Computed values

Crystal, Case, Method, Remark, Result
elementary step *BO → *B + *O on Rh(111), -, harmonic transition-state theory on optB88-vdW//rev-vdW-DF2, the same calculation in rev-vdW-DF2 missed its lab check on barriers, lg(k_fwd/s⁻¹) at 200 °C -12.9; lg(k_fwd/s⁻¹) at 300 °C -8.7; lg(k_fwd/s⁻¹) at 400 °C -5.7; log10 of the backward rate constant in site⁻¹ s⁻¹ at 300 °C and unit coverages 2.7
amorphous In-Ga-Zn oxide (In:Ga:Zn = 1:3:6), "Zn atom (bonded to 4 O; 2.81 Å from the defect) at interstitial H (charge -1; as a hydroxyl; nearest metals Ga at 2.3 Å, Zn at 2.4 Å, Zn at 2.7 Å, Zn at 2.8 Å and In at 3.0 Å)", LAK on r2SCAN geometries, "such values missed their lab check; a learned potential made the glass; metals trap two of the electrons, and in HSE06 such forms are almost never as stable as charge +1", ⁶⁷Zn quadrupolar coupling constant C_Q -31.1 MHz